First-principles data

alpha-Cr₂SrO₄; DFT-r2SCAN; density 4.86 g/cm³; energy above competing phases -77 meV/atom; cohesive energy 5.56 eV/atom
EuB2O3F2 [P21]; DFT-r2SCAN; volume 9.9 Å³/atom